Simulation summary

formula & system & theory & remark & result \\
\hline
α-cristobalite SiO2(101) with 4.9 single silanols per nm² & etch step (*O)3ZrF + HCl(g) → (*O)2ZrClF···*OH (HCl adding across the Zr-O back bond; Zr in place of the reacting Si atom), 1.63 nm² cell & HSE06-D3(BJ)//r2SCAN+rVV10 with a CCSD(T) cluster correction & r2SCAN+rVV10 missed its lab check on barriers; a lower adsorbed state, with the proton already passed, may exist & energy barrier from the adsorbed reactants to the transition state 0.36 eV \\
(OH + H)/Si(100)-(2×1) at one pair per dimer with all OH along the same edge of the row & reaction O-H* + AlCl3 → O-AlCl2* + HCl (first ligand exchange), A_cell = 1.18 nm² & r2SCAN+rVV10 & this method missed its lab check on barriers & E_a (from the adsorbed state) 0.96 eV; energy of the activated complex with the isolated reactants taken as zero -1.07 eV; reverse barrier height measured from the adsorbed product state 0.56 eV \\